Compound, Space group, Case, Method, Density of states within about 0.2 eV of the Fermi level [states/eV per atom]
Sc-Pd-Ni-Zn compound Sc4PdNi2Zn, R-3m, "(10-10)-oriented surface, film thickness 6.5 Å", r2SCAN+rVV10, 0.767